Calculated properties

amorphous phase of In-Ga-Zn-O with 2:3:1 cation stoichiometry, In atom (bonded to 6 O at 2.04 to 2.33 Å), quenched structure 1, no defects by r2SCAN (remark: such values missed their lab check, which had only other elements; a learned potential made the glass; the sign means little, as η is near 1) => quadrupole coupling C_Q of ¹¹⁵In -163 MHz, field-gradient asymmetry η 0.96
amorphous In-Ga-Zn oxide (In:Ga:Zn = 10:1:1), In atom (bonded to 6 O; 2.92 Å from the defect) at interstitial H (charge -1; as a hydroxyl; nearest metals In at 2.6 Å, In at 2.7 Å, In at 2.7 Å, In at 2.8 Å and In at 2.9 Å) by HSE06 on r2SCAN geometries (remark: such values missed their lab check, which had only other elements; a learned potential made the glass; it may ionize in a larger cell; metals trap two of the electrons, and in HSE06 such forms are almost never as stable as charge +1) => quadrupole coupling C_Q of ¹¹⁵In 299 MHz
gas-phase reaction TiHI3 → TiI2 + HI by r2SCAN-D4//PBE0-D3(BJ) (remark: not checked against measurements; the saddle lies below the separated products; the functionals disagree widely; the program warned about an electronic state; the products need a change of spin) => activation enthalpy at 298 K (one step) 218.2 kJ/mol
amorphous In-Ga oxide (In:Ga = 1:1), Ga atom (bonded to 4 O; 3.24 Å from the defect) at interstitial H (charge -1; as a hydroxyl; nearest metals In at 2.4 Å, Ga at 2.5 Å, In at 2.5 Å, In at 2.7 Å and Ga at 3.0 Å) by r2SCAN (remark: such values missed their lab check; a learned potential made the glass; metals trap two of the electrons, and in HSE06 such forms are almost never as stable as charge +1; includes a lasting rearrangement of the glass) => quadrupole coupling C_Q of ⁷¹Ga -6.9 MHz, field-gradient asymmetry η 0.61
wurtzite AlN with Sc on 25% of the cation sites, (0001) film at -3% biaxial strain, one quasi-random Al36Sc12N48 cell by r2SCAN (remark: not checked against measurements) => static permittivity perpendicular to c (at fixed strain) 8.79, static permittivity along c (at fixed strain) 10.62
C [Fd-3m], ordered alloy with Sn on 1 of 16 C sites, neutral C15Sn cell of symmetry F-43m, in tension along [111], other stresses relaxed by r2SCAN => true tensile stress (at 6.2% tensile strain) 15.6 GPa, true tensile stress (at 7.5% tensile strain) 12.5 GPa
amorphous In-Ga-Zn oxide (In:Ga:Zn = 1:1:2), Zn atom (neighbours O at 1.88, 1.88, 2.00 and 2.30 Å; H at 1.72 Å; nearest metal In at 3.16 Å; 1.72 Å from the defect) at interstitial H (charge 0; as H on metal; nearest metals Zn at 1.7 Å, In at 1.8 Å, Zn at 2.7 Å, Ga at 3.3 Å and In at 3.4 Å) by LAK on r2SCAN geometries (remark: a learned potential made the glass; the structure isn't a minimum in HSE06; this form is never the stable one in HSE06) => net s spin on the atom (in its PAW sphere) -0.008 electrons, net p spin on the atom (in its PAW sphere) -0.006 electrons, net d spin on the atom (in its PAW sphere) 0.091 electrons
Si(111), with one H on each top Si atom, etch step (*Si)2SiCl2 → the surface without it + SiCl2(g) (SiCl2 leaving; once the site has reacted with 1 HCl), 1.15 nm² cell by transition-state theory on rev-vdW-DF2//r2SCAN+rVV10 (remark: r2SCAN+rVV10 missed its lab check on barriers; the products lie above the transition state; the saddle may be that of another motion) => log10 of the rate constant of crossing the barrier in s⁻¹ (25 °C) -23.8, log10 of the rate constant of crossing the barrier in s⁻¹ (250 °C) -7.0, log10 of the rate constant of crossing the barrier in s⁻¹ (600 °C) 2.0
NiO(100), starting from the clean surface, with 0.7 O per nm² each exchanged for 2 Cl, reaction O(surface) + 2 HCl(g) → 2 Cl(surface) + H2O(g), 1.38 nm² supercell by HSE06//r2SCAN+rVV10 (remark: not checked against measurements) => mean reaction energy (from zero up to this coverage) -0.90 eV
InP(001)-2×2:H, neutral C atom on P's site, each dimer carrying one hydrogen atom, supercell area 1.39 nm² by r2SCAN+rVV10 (remark: a carrier lies partly on the slab's underside) => mean length of the C atom's bonds to the host (in the top atomic layer (a covered site)) 2.13 Å, mean length of the C atom's bonds to the host (in the top atomic layer (a threefold site next to one anion)) 2.08 Å, mean length of the C atom's bonds to the host (in the third atomic layer) 2.19 Å, mean length of the C atom's bonds to the host (in the fifth atomic layer) 2.21 Å, mean length of the C atom's bonds to the host (in the seventh atomic layer) 2.21 Å, mean length of the C atom's bonds to the host (in the ninth atomic layer) 2.21 Å
single Ag adatom at a close-packed step of W(110) by transition-state theory on r2SCAN+rVV10 (remark: this method missed its lab check on barriers; the slab's magnetism may be an artefact) => rate per path of hopping along the step's foot (25 °C) 1.3e+08 s⁻¹, rate per path of hopping along the step's foot (100 °C) 8e+08 s⁻¹, rate per path of hopping along the step's foot (250 °C) 6.5e+09 s⁻¹, rate per path of hopping along the step's foot (400 °C) 2.1e+10 s⁻¹
baddeleyite-type HfO2, tantalum interstitial, charge +2, spin 1/2, about C1 symmetry, nucleus: Ta with 7 O at 2.07 to 2.39 Å and 2 Hf at 2.54 to 2.76 Å, part of the defect and with the most spin by PBEsol on HSE06 geometries => net spin on the atom (in its Voronoi cell) 0.447 electrons
clean TiN(100), MoO2Br2 adsorbed on a full inhibitor layer of aniline (bound by aniline → C6H6N* + ½ H2; 4.5 per nm²), less one molecule per cell,, lateral cell area 1.78 nm², under 10 Pa of gas by transition-state theory on rev-vdW-DF2//r2SCAN+rVV10 (remark: not checked against measurements; with estimated vibrations) => log10 of the equilibrium fractional coverage by the intact molecule, ignoring reactions (400 °C) 0.0
dissociation of CI2 into CI and I in the gas phase by r2SCAN-D4//ωB97X-D3(BJ) (remark: not checked against measurements) => bond dissociation energy at 0 K 2.14 eV
sphalerite ZnTe, rhenium-for-zinc substitution by HSE06 (remark: a charge may not be stable) => emission width at 300 K (hole capture at charge -1) 0.23 eV
amorphous Si3N4, surface groups: 4.3 NH2/nm² + 4.3 NH/nm², reaction N-[C3H7Cl2Si]* + MoO2Cl2 → N-MoOCl2(O[C3H7Cl2Si])* at a full inhibitor layer of trichloro(propyl)silane (bound by Si(nPr)Cl3 + H* → SiC3H7Cl2* + HCl; 2.6 per nm²), less one molecule per cell,, surface cell area 1.16 nm² by rev-vdW-DF2//r2SCAN+rVV10 (remark: not checked against measurements; an unconfirmed saddle; its edge-sharing tetrahedra may be unusually reactive; one patch of a glass that a learned potential made; the slab has a lower form) => transition-state energy (relative to the separated reactants) 1.45 eV, activation barrier (from the adsorbed state) 1.93 eV
RP-structured Ba2SnO4, I4/mmm, zero stress, ideal RP cell axes, a ≤ b by LDA (remark: the same calculation in PBEsol on the r2SCAN+rVV10 structure missed its lab check) => optical permittivity along a 4.31, optical permittivity along b 4.31, optical permittivity along c 4.47
the gas-phase dissociative electron attachment e⁻ + AlBr3(SMe2) → AlBr2(SMe2)⁻ + Br by r2SCAN-D4//ωB97X-D3(BJ) (remark: not checked against measurements) => thermochemical threshold energy at 0 K 2.88 eV
titanium-doped Hf0.5Zr0.5O2 in the polar Pca2_1 phase, Ti on 6.25% of cation sites, in-plane cell vectors of the polar phase's (001) plane scaled by +3% biaxial strain, own orientation of lowest energy, one special quasi-random Hf15Zr15Ti2O64 cell by PBEsol (remark: not checked against measurements) => energy relative to the polar Pca21 film -19.6 meV per formula unit
gas-phase reaction SnMe3(hmds) → SnMe3 + hmds, hmds: bis(trimethylsilyl)amido by a collision-limit estimate on ωB97M(2)//PBE0-D3(BJ) (remark: not checked against measurements) => log10 of an upper bound on the high-pressure rate constant in s⁻¹ (200 °C) -18.4, log10 of an upper bound on the high-pressure rate constant in s⁻¹ (300 °C) -11.5, log10 of an upper bound on the high-pressure rate constant in s⁻¹ (400 °C) -6.7
cerium-doped HfO2 in the polar Pca2_1 phase, Ce on 6.25% of cation sites, (001) film, 0% biaxial strain, Hf30Ce2O64 SQS cell, single domain, axis 1 = long axis, axis 3 ∥ P (fluorite reference) by r2SCAN+rVV10 => clamped-ion piezoelectric constant e33 0.63 C/m², internal-strain part of the piezoelectric constant e33 -2.11 C/m², clamped-ion elastic constant C33 445 GPa
a free-standing (001) film of 6 cation layers cut from tetragonal (P42/nmc) ZrO2, indexed on a 3.6 × 3.6 × 5.2 Å cell, with 1 NH3 taken up on each face per 26 Å² cell by r2SCAN+rVV10 (remark: not checked against measurements; the film left that phase as it relaxed, and what it became depends on the search; sensitive to the arrangement of H; the k-mesh can miss a band edge) => ionisation energy (face with the higher vacuum level) 6.00 eV, ionisation energy (face with the lower vacuum level) 5.96 eV, electron affinity (face with the higher vacuum level) 2.23 eV, electron affinity (face with the lower vacuum level) 2.19 eV, calculated band gap (counting any surface states) 3.77 eV
Mo [Im-3m], kink in the [1-11]-oriented step on the (110) surface, averaged over molybdenum atoms having 10 neighbors within a 3.25 Å radius, from high-index (11 7 -2) without reconstruction, 7.2 Å between kinks, terraces of width 8.6 Å by PBEsol => outward displacement from the bulk site (normal to the vicinal surface) -0.08 Å, mean change in its bond lengths from the bulk -1.4 %, centre of its occupied d states (relative to the Fermi level) -2.39 eV
clean MgO(100) surface, etch step CF3I(g) → CF3 (on 2 Mg and 1 O) + I (on 2 Mg) (CF3I breaking its C-I bond), cell area 1.41 nm² by r2SCAN+rVV10 => change in the cell's outward dipole (with the products adsorbed, from the surface before the step) -1.14 e Å
TiI adsorbate on the Si termination of TiSi(210) (axis convention b < c < a) by r2SCAN+rVV10//rev-vdW-DF2 (remark: the same calculation in rev-vdW-DF2 missed its lab check) => formation energy (against Ti(s), HI(g) and H2(g)) -1.77 eV
the product complex of the gas-phase ligand exchange Ir(acac)(CO)2 + SiH2I2 → IrI(CO)2 + SiH2IOC(CH3)(CHC(CH3)(O)), singlet; acac: acetylacetonate by ωB97M-V//ωB97X-D3(BJ) (remark: not checked against measurements) => enthalpy at 298 K relative to the separated reactants -94.3 kJ/mol
single gas-phase pair of neutral Kr and Re atoms, lowest-lying state found, measured from the free-atom dissociation limit by scalar-relativistic MP2 (remark: not checked against measurements) => interaction energy (0.6 Å apart) 1666.8 eV, interaction energy (0.7 Å apart) 942.4 eV, interaction energy (0.8 Å apart) 567.3 eV, interaction energy (0.9 Å apart) 353.3 eV, interaction energy (1 Å apart) 223.8 eV
single gas-phase pair of neutral Ne and Cu atoms, interaction energy as a fraction of the bare internuclear repulsion, lowest state identified by scalar-relativistic r2SCAN (remark: not checked against measurements) => screening function (0.15 Å apart) 0.353, screening function (0.2 Å apart) 0.268, screening function (0.25 Å apart) 0.211, screening function (0.3 Å apart) 0.170, screening function (0.35 Å apart) 0.133, screening function (0.4 Å apart) 0.105
wurtzite GaN with Lu on 8.33% of the cation sites, (0001) film at +1% biaxial strain, one quasi-random Ga44Lu4N48 cell by r2SCAN+rVV10 => effective coordination number of Ga 4.0, mean bond length of Ga 1.960 Å, effective coordination number of Lu 4.0, mean bond length of Lu 2.156 Å, effective coordination number of N 3.9, mean bond length of N 1.969 Å
a single Co adatom on Ru(0001) with Mn in a quarter of its top layer by transition-state theory on PBEsol (remark: not checked against measurements; the added element's arrangement is assumed) => rate per path of hopping in the easiest direction (25 °C) 2.4e+06 s⁻¹, rate per path of hopping in the easiest direction (100 °C) 4.4e+07 s⁻¹, rate per path of hopping in the easiest direction (250 °C) 1.2e+09 s⁻¹, rate per path of hopping in the easiest direction (400 °C) 7.3e+09 s⁻¹
CsCl-type ScAl(110) under a thin melt-quenched TiN layer, layer of 44 atoms per nm², mean of 2 samples, 128 Å² surface cell by r2SCAN + Boltzmann transport (remark: this method missed its lab check on pure metals; a learned potential made the layer; the bare face reconstructs in this cell; so thin a layer can crystallize, which makes the result depend on the cell) => diffuseness 1 - p of electron scattering (share of drift momentum lost, 0 if specular) 0.489, added resistivity times thickness per surface of a thick film (averaged over current directions) 18.43 μΩ cm nm, added resistivity times thickness per surface of a thick film (current along [001]) 17.94 μΩ cm nm, added resistivity times thickness per surface of a thick film (current along [1-10]) 18.92 μΩ cm nm
wurtzite AlN [P63mc], As on Al's site, charge -2, As relaxed off the site, no free-carrier scattering, averaged over directions by PBEsol (partly with r2SCAN force constants) + T-matrix and Boltzmann transport (remark: the same calculation in r2SCAN missed its lab check on dopants that give free carriers; the defect's scattering is probably a little low; from a small supercell, whose images affect the defect strongly) => lattice thermal conductivity at 300 K (1e17 defects/cm³) 310 W/(m K), lattice thermal conductivity at 300 K (1e18 defects/cm³) 293 W/(m K), lattice thermal conductivity at 300 K (1e19 defects/cm³) 210 W/(m K), lattice thermal conductivity at 300 K (1e20 defects/cm³) 82.3 W/(m K)